{"formula": "surface-hydroxylated α-Al2O3(0001) with bridge-bonded OH at an areal density of 15.3 nm⁻²", "case": "band of the bend of OH bonded to two Al (the lower in wavenumber of 2 such; 2 modes per cell) at the reacting site before the step O-H* + RuCp2 → O-Ru(C5H5)* + CpH, lateral cell size 1.4 nm²", "xc": "rev-vdW-DF2", "remark": "such values missed their lab check in r2SCAN+rVV10; less sure, as it couples to atoms that were held", "harmonic wavenumber (intensity-weighted mean) [cm-1]": 773}
{"formula": "second transition state in the aqueous cleavage of the Ge-O bond of Ge(OH)3-OSiH3 (a cluster model of SiGe's oxide) by H3PO4", "case": "2 further explicit waters, etchant at 1 mol/L, associative path; at this point: H transfer", "xc": "ωB97M-V/SMD//B3LYP-D4", "Ge-O Wiberg bond order (bond to the leaving group)": 0.45, "intrinsic atomic orbital charge on the central Ge [e]": 1.74, "intrinsic atomic orbital charge on the leaving O [e]": -0.88}